Computed values

At the rev-vdW-DF2 level, BC adsorbed on Ni-terminated δ-Ni2Si(100) (axes b < a < c) (remark: this method missed its lab check) shows a ΔEf (vs. BH₃(g), CH₄(g), H₂(g)) of 1.41 eV.

According to rev-vdW-DF2//r2SCAN+rVV10, isopropanol adsorbed on bare Ru(0001) (1.01 nm² cell) (remark: this method missed its lab check on desorption) has an adsorption energy for molecular (undissociated) adsorption, negative if favourable of -0.89 eV.

According to LAK on r2SCAN geometries, Si₃Ge in the P-4m2 structure with 2.08% substitution of Ge by Al (2.5×10²⁰ cm⁻³) (ordered alloy supercell, periodic charge-neutral doping, pristine r2SCAN lattice constants, SOC not included) (remark: the same calculation in HSE06 missed its lab check) has an optical effective mass of holes m*_opt of 0.339 mₑ and a bare plasma frequency ωp of 1.01 eV.

At the PBE0-D3(BJ) on r2SCAN+rVV10 geometries level, the reaction Si-H + H2 → Si-H + H2 of one molecule with one Si-H bond in a-SiC:H (42 at.% H, Si₄₀C₄₄H₆₀) (at one 1.47 Å Si–H bond selected for a low transition-state energy, attacked Si coordinated by 1 H and 3 C, leaving H by 1 Si) (remark: not checked against measurements; the glass is a bond-switching model) shows an initial-state energy (molecule next to the bond) referenced to the free gas and the bare glass of -0.04 eV.

At the HSE06 level, an O interstitial (Oᵢ) in baddeleyite (O₂Zr) (charge -1, spin 1/2, about C1 symmetry, nucleus: O with 1 O at 2.04 Å and 3 Zr at 2.10 to 2.21 Å, 2.04 Å from the atom with the most spin) (remark: this charge is never the stable one) shows a ¹⁷O Fermi contact term of -53.5 MHz, a uniaxial hyperfine constant b of the oxygen-17 nucleus (A∥ = a + 2b) of -64.7 MHz, a ¹⁷O quadrupole coupling constant of -4.13 MHz, an EFG asymmetry (Vxx − Vyy)/Vzz of 0.36, a N↑ − N↓ in the atom's Voronoi cell of 0.384 electrons and a Ns↑ − Ns↓ in the atom's PAW sphere of 0.009 electrons.

According to PBEsol, ZrO₂:Cd (3.12 cat%) in the monoclinic P21/c phase with compensating V_O on 1.56% of sites (zero pressure, one Zr₃₁CdO₆₃ SQS) (remark: not checked against measurements) has a ΔE relative to the polar Pca2_1 phase of -50.5 meV per formula unit.

According to r2SCAN ΔSCF, a Ga atom (neighbours O at 1.84, 1.85 and 1.90 Å; H at 1.53 Å; nearest metal Ga at 2.83 Å; 1.53 Å from the defect) at an O vacancy holding one H (charge -1; as H on metal; the missing O was bonded to 3 Ga; nearest metals Ga at 1.6 Å, Ga at 1.8 Å, Ga at 2.1 Å, Ga at 3.4 Å and Ga at 3.6 Å) in amorphous InGaZnO_x (In/Ga/Zn molar ratio 1/3/2) (remark: not checked against measurements; a learned potential made the glass; metals trap two of the electrons, and in HSE06 such forms are almost never as stable as charge +1; without the cell's charged background, about 0.2 eV higher per unit of positive charge) has a Ga 2p core-level shift (CLS) from the mean Ga binding energy in the pristine film of -0.46 eV.

According to r²SCAN, the H interstitial (Hᵢ) in c-Si (remark: may be far off, from a poor partition) has a hydrogen Bader net charge at a total defect charge of +1 of -0.79 e and a hydrogen Bader net charge at a total defect charge of -1 of -0.55 e.

At the ωB97M-V//ωB97X-D3(BJ) level, the gas-phase dissociation SnH2(NMe3)⁻ (in loosely held pieces) → SnH(NMe3) + H⁻ (remark: not checked against measurements) shows a dissociation energy at 0 K of 2.32 eV.

At the optB88-vdW//rev-vdW-DF2 level, monoclinic hafnium bromide (HfBr₄) (#15) (remark: not checked against measurements; has imaginary modes) shows a harmonic-phonon reaction free energy for formation from solid Hf and Br₂ gas (200 °C, 1 bar) of -1.416 eV atom⁻¹, a harmonic-phonon reaction free energy for formation from solid Hf and Br₂ gas (300 °C, 1 bar) of -1.356 eV atom⁻¹ and a harmonic-phonon reaction free energy for formation from solid Hf and Br₂ gas (400 °C, 1 bar) of -1.296 eV atom⁻¹.

According to HSE06 on r2SCAN geometries, an O atom (bonded to 3 Ga; 3.13 Å from the defect) at interstitial H (charge -1; as H on metal; nearest metals Zn at 1.8 Å, In at 1.9 Å, Zn at 2.8 Å, Ga at 3.0 Å and Zn at 3.2 Å) in amorphous InGaZnO_x (In/Ga/Zn molar ratio 1/2/1) (remark: such values missed their lab check; a learned potential made the glass; usually not the lowest form at this charge; includes a lasting rearrangement of the glass) has a C_Q (e²qQ/h) of ¹⁷O of 4.89 MHz.

According to CCSD(T)//ωB97X-D3(BJ), the polar dissociation of an isolated SBr₂ molecule to SBr⁺ and Br⁻ by electron impact (remark: not checked against measurements) has a 0 K thermochemical threshold energy of 8.12 eV.

At the HSE06-D3(BJ)//r2SCAN+rVV10 level, the reaction O-H* + MoO2Cl2 → O-MoO2Cl* + HCl (first ligand exchange) on hydroxylated bixbyite In2O3(111), with 3.4 bridging OH per nm² (1.78 nm² cell) (remark: r2SCAN+rVV10 missed its lab check on barriers; a more strongly bound state lies off this path) shows an activation barrier relative to the adsorbed state of 0.72 eV and an overall barrier height, largest energy difference between any state and a later, higher one, counting desorption of 0.85 eV.

According to rev-vdW-DF2, an ordered monolayer of the carboxylic acid C3H6O2 (R-COOH → RCOO* + H*, R = ethyl, H* on a surface anion) on clean anatase TiO₂(101) surface (Γ = 2.58 molecules nm⁻², 1/cell) has a mean molecule–substrate bond count of 2 per molecule and a mean molecule–substrate oxygen–titanium bond distance of 2.07 angstrom.

According to optB88-vdW//rev-vdW-DF2, CH₃OH(a) → CH₂OH(a) + H(a) on the Ni(111) facet (remark: the same calculation in rev-vdW-DF2 missed its lab check) has an activation energy from the adsorbed reactant of 0.91 eV and a transition-state energy referenced to the vapour-phase reactant of 0.28 eV.

At the r2SCAN+rVV10 on rescaled rev-vdW-DF2 geometries level, Ru substituting for one Si atom at a depth of 0.5 Å in Si-terminated tetragonal WSi₂(112) (remark: the same calculation in rev-vdW-DF2 missed its lab check on pure metals) shows a Ru-for-Si substitution energy vs. solid ruthenium and silicon of 0.59 eV and a ΔE_seg (this site minus the equivalent site at 4.4 Å depth) of -2.00 eV.

At the RPBE//r2SCAN+rVV10 level, the reaction GeH4(g) + Cl* → GeH3* + HCl(g) (exchange with a surface group; the two bonds swap partners) at a surface Ge atom on Cl-covered Ge(110) (1.36 nm² cell) (remark: not checked against measurements; a state may be no true minimum; includes the strain of a crowded layer) shows a reaction energy ΔE, separated reactants → adsorbed products (before desorption) of 3.01 eV.

At the PBE0-D3(BJ)//ωB97X-D3(BJ) level, the removal of one chlorine atom from an isolated SiCl₃(NiPr₂) molecule to leave SiCl₂(NiPr₂) (remark: not checked against measurements) shows a bond dissociation energy (BDE) at 0 K of 4.64 eV.

At the r²SCAN level, the 12 O atoms (those within 4 Å of the defect) at an O vacancy (charge +2; the missing O was bonded to 1 In and 3 Zn; nearest metals Zn at 2.0 Å, Zn at 2.2 Å, Zn at 2.5 Å, In at 2.6 Å and Zn at 3.4 Å) in In-Zn-O in the amorphous phase (In:Zn at. ratio 1:1) (remark: not checked against measurements; a learned potential made the glass; without the cell's charged background, about 0.2 eV higher per unit of positive charge) shows a mean O 1s binding energy shift in the initial-state approximation, relative to the same atoms without the defect of 0.24 eV.

According to LDA, rock salt Al0.67Sc0.33N with compensating vacancies on 4.17% of the cation sites and compensating vacancies on 4.17% of the N sites (zero pressure, one Al₃₀Sc₁₆N₄₆ SQS) has an a-axis length of 4.186 angstrom.

At the r²SCAN level, a free-standing 0.76 nm thick (110) film of Cu (Fm-3m) (6 atomic layers, with 5.5 H atoms/nm² adsorbed in an ordered layer on the top face, 300 K, current along [1-10]) (remark: not checked against measurements) shows a G_ball/W of 7.10 G₀/nm, a Sharvin conductance per unit area of 0.726 ×10¹⁵ S/m², a Sharvin conductance per unit area relative to the bulk value of 0.618, a σ/σ_bulk (same constant τ) of 0.466 and a fraction of the adsorbate-free film's ballistic conductance along the same lattice direction of 0.546.

According to rev-vdW-DF2, the reaction MoH2Cp2* + O* → MoH2(cyclo[CCHCHCHCH])(Cp)* + OH* on Mo(110) precovered with 11.4 O per nm² (slab cell with a surface area of 1.75 nm²) (remark: this method missed its lab check on clean surfaces' barriers; the layer has a lower arrangement that the search missed; the layer rearranges into a higher form than its reference, and a lower one may exist; it binds differently on the clean surface; the clean surface's cell may differ in width) has a change in transition-state energy from the clean surface, with both energies relative to the gas of 3.33 eV.

According to ωB97M-V//ωB97X-D3(BJ), the gas-phase dissociative ionization e⁻ + Mo(C4H6)(CO)3 → Mo(C4H6)(CO)2 + CO⁺ + 2 e⁻ (ligand: butadiene) (remark: not checked against measurements) has a 0 K thermochemical threshold energy of 15.94 eV.

At the LAK on r2SCAN geometries level, an O atom (bonded to 1 In and 3 Zn at 1.88 to 2.30 Å) in amorphous InGaZnO_x (In/Ga/Zn molar ratio 2/1/1) (defect-free quenched configuration #6) (remark: such values missed their lab check; a learned potential made the glass) shows a C_Q (e²qQ/h) of ¹⁷O of -1.46 MHz.

According to DD-r2SCAN, the Rh interstitial (Rhᵢ) in β-N₄Si₃ (spin magnetic moments of 0 and 1 μB in charge states -1 and -2, respectively) (remark: one charge is never the lowest (negative U); such values missed their lab check) has a lattice relaxation energy in charge state -1, starting from the relaxed structure of charge state -2 of 1.03 eV, a Huang–Rhys factor on the q = -1 potential energy surface, starting from the q = -2 structure of 26, a ħω_eff, charge state q = -1, along the -1/-2 configuration coordinate of 34 meV, a lattice relaxation energy in charge state -2, starting from the relaxed structure of charge state -1 of 1.05 eV, a Huang–Rhys factor on the q = -2 potential energy surface, starting from the q = -1 structure of 25 and a ħω_eff, charge state q = -2, along the -1/-2 configuration coordinate of 37 meV.

At the r2SCAN-D4//ωB97X-D3(BJ) level, the gas-phase dissociative electron attachment e⁻ + BCl(OiPr) → BCl + OiPr⁻ (remark: not checked against measurements) shows a 0 K thermochemical threshold energy of 2.76 eV.

According to ωB97M-V//ωB97X-D3(BJ), the gas-phase dissociative electron attachment e⁻ + Ta(NEt2) → Ta⁻ + NEt2 (remark: not checked against measurements; an atom's spin-orbit lowering may be too small) has a 0 K thermochemical threshold energy of 3.58 eV.

According to HSE06 on r2SCAN+rVV10 geometries, Hf₀.₅Zr₀.₅O₂ in the antipolar Pbca structure with a cation-site Ge doping level of 6.25% (εxx = εyy = 0% referred to the polar phase's (111) plane, this phase's own lowest-energy orientation, one SQS realization, Hf₁₅Zr₁₅Ge₂O₆₄) (remark: not checked against measurements) has a relative energy (polar Pca2_1 film = 0) of 25.1 meV per formula unit.

At the r2SCAN+rVV10 level, the reaction OH* + BuNH2 → C4H10N* + H2O (BuNH2 = butylamine) on a-Al₂O₃ with a surface OH coverage of 7.2 per nm² (in-plane cell area 1.11 nm²) (remark: not checked against measurements; one patch of a glass that a learned potential made; the slab has a lower form) shows a reaction energy from the separated reactants to the adsorbed products of -0.31 eV, a reaction energy from the separated reactants to the separated products of 0.50 eV, an overall reaction energy, separated reactants to separated products (annealed surface) of 0.32 eV and an E_des of the gaseous product of 0.81 eV.

At the PBE0-D3(BJ)/SMD//B3LYP-D4 with no outer waters level, the aqueous conversion of [Cu(C6H4O2)(OH)(H2O)]⁻ (square planar, doublet, ligand bound by 2 phenolic O) to [Cu(C6H4O2)(OH)]⁻ (T-shaped, doublet, ligand bound by 2 phenolic O) (balanced by liquid water; ligand, in any protonation state: catecholate) (remark: not checked against measurements) shows a standard Gibbs free energy change at 25 °C of 26.9 kJ/mol.

According to RPBE on r2SCAN+rVV10 geometries, single Pd atom on free-standing graphene with a six-atom vacancy (one ring removed) whose 6 edge atoms are substituted by N (remark: the same calculation in r2SCAN+rVV10 missed its lab check) has a depth of the deepest binding site below the free-atom energy (positive if bound) of 2.58 eV and an energy relative to an adatom on the pristine sheet at its deepest site of -1.93 eV.

At the r2SCAN+rVV10 level, B1 MgO with 1 substitutional Be on the Mg sublattice per 16-formula-unit supercell (coherent (001) epitaxy on VN, no misfit relaxation, film symmetry Cm) (remark: not checked against measurements) shows an O-projected weight of the valence band edge of 0.98, an O weight at the conduction band minimum (CBM) of 0.50, a Mg weight at the conduction band minimum (CBM) of 0.43 and a Be weight at the conduction band minimum (CBM) of 0.07.